First-principles data

Task: estimate the PBEsol result for GeSi2 (space group P3m1, trigonal).
Answer: unit-cell parameter a 3.893 Å, unit cell dimension c 9.527 Å, volumetric mass density 3.421 g/cm3, average distance from each atom to its closest neighbor 2.373 Å, shortest center-to-vertex distance in the Si coordination polyhedron 2.349 Å and longest center-to-vertex distance in the Si coordination polyhedron 2.404 Å

Task: estimate the PBEsol result for Ge5Si (space group Imm2, orthorhombic) (biaxial ε∥ = +0.5%, (001) plane).
Answer: unit-cell parameter a 4.016 Å, lattice constant b 12.03 Å, unit cell dimension c 5.609 Å, volumetric mass density 4.796 g/cm3, average distance from each atom to its closest neighbor 2.429 Å and shortest center-to-vertex distance in the Ge coordination polyhedron 2.411 Å

Q: What does r²SCAN give for ordered Ta0.6Nb0.4C (space group C2/m, monoclinic)?
A: The unit-cell parameter a is 9.996 Å, the lattice constant b is 4.477 Å, the unit cell dimension c is 7.070 Å, the volumetric mass density is 11.70 g/cm3, the average distance from each atom to its closest neighbor is 2.226 Å and the β (conventional cell) is 135.0 °.

Q: What does PBEsol give for ordered Sn0.25Si0.75O2 (space group Pmmm, orthorhombic) (biaxial ε∥ = +1%, (001) plane)?
A: The unit-cell parameter a is 2.844 Å, the lattice constant b is 6.221 Å, the unit cell dimension c is 6.199 Å, the volumetric mass density is 5.011 g/cm3, the average distance from each atom to its closest neighbor is 1.820 Å and the shortest center-to-vertex distance in the Si coordination polyhedron is 1.733 Å.